First-principles data

Q: What does DFT-LDA give for the (110) surface of FeRhPdZn [F-43m] (8.4 Å film)?
A: The work function φ is 5.08 eV.

Q: What does hybrid DFT (HSE06) give for the (100) surface of TaRhCoZn [I-4m2] (8.0 Å film)?
A: The work function φ is 4.57 eV.

Task: estimate the BLYP result for the (001) face of Mg₂IrZn₂ [C2/c] (6.6 Å thick film).
Answer: work function φ 2.86 eV

Task: estimate the hybrid DFT (HSE06) result for the (112̄0) face of BaPdSbO₆ [P312] (5.3 Å thick film).
Answer: work function φ 7.34 eV

Task: estimate the DFT (PBEsol) result for a (110)-cut slab of SrFeN₂ (≈9-Å-thick layer with the outermost N substituted by P, indices in the ordered crystal's lattice basis).
Answer: work function φ 3.26 eV

Task: estimate the DFT (PBEsol) result for the (101) face of La₅Ag₄Cu [P4/mmm] (3.6 Å thick film).
Answer: work function φ 3.35 eV

Task: estimate the hybrid DFT (HSE06) result for the (101) face of Cr₂Co [I4/mmm] (9.4 Å thick film).
Answer: work function φ 4.65 eV

Q: What does HISS give for a (112̄0)-cut slab of CaPtAl₂ (≈9-Å-thick layer with the outermost Al substituted by Mg, indices in the ordered crystal's lattice basis)?
A: The work function φ is 3.57 eV.

Task: estimate the optB86b-vdW result for the (110) face of Nb₃In [P4/mmm] (7.2 Å thick film).
Answer: work function φ 4.73 eV

Task: estimate the DFT (PBEsol) result for the (100) surface of LaAu2GaSi [P4/nmm] (8.7 Å film).
Answer: work function φ 4.21 eV

Task: estimate the SG4 result for the (100) face of V₈W [I4/mmm] (8.9 Å thick film).
Answer: work function φ 3.69 eV

Q: What does hybrid DFT (HSE06) give for a (001) film of Au2Ag8Zn (about 12 Å thick (on the ordered crystal's own axes), with Cd for the outermost Ag)?
A: The work function φ is 3.98 eV.

Q: What does DFT (r2SCAN) give for the (101̄0) face of Zr₂V₃Ru [P6₃/mmc] (9.0 Å thick film)?
A: The work function φ is 3.51 eV.

Task: estimate the MS0 result for the (101) surface of AgF2 [I4/mcm] (6.1 Å film).
Answer: work function φ 6.79 eV

Task: estimate the DFT (PBEsol) result for the (11-20) surface of La2PTe [R3m] (12.7 Å film).
Answer: work function φ 2.82 eV

Q: What does DFT (PBEsol) give for the (100) surface of CoNiCu [P4/nmm] (3.7 Å film)?
A: The work function φ is 4.52 eV.

Task: estimate the mBEEF result for the (100) face of Ag₂Te₂Se [C2/m] (10.4 Å thick film).
Answer: work function φ 5.27 eV

Q: What does r²SCAN+SOC give for the (101) face of Ti₃Ir₂Pd [P4/mmm] (11.1 Å thick film)?
A: The work function φ is 4.17 eV.

Q: What does DFT (PBEsol) give for the (101) face of La₂Ni₂Ag [P4/mbm] (6.8 Å thick film)?
A: The work function φ is 2.84 eV.

Task: estimate the DFT-LDA result for the (112̄0) face of PdNiIn₃ [P3̄m1] (6.7 Å thick film).
Answer: work function φ 4.45 eV

Q: What does DFT-LDA give for the (010) face of WTi₃O₈ [Immm] (9.8 Å thick film) (remark: doubtful)?
A: The work function φ is 5.13 eV.

Q: What does WC give for the (110) surface of NbRhAu [I4mm] (9.5 Å film)?
A: The work function φ is 5.00 eV.

Task: estimate the DFT (r2SCAN) result for the (100) face of NbNi₂Si₂ [I4/mmm] (7.2 Å thick film).
Answer: work function φ 4.87 eV

Task: estimate the hybrid DFT (HSE06) result for the (100) face of MgLaSn [I4/mmm] (9.1 Å thick film).
Answer: work function φ 3.44 eV